First-principles data

| compound | space group | functional | formation energy per atom [eV atom⁻¹] |
|---|---|---|---|
| Li$_2$PdH$_4$ | No. 139 | SevenNet-l3i5 (machine-learned potential) | -0.3 |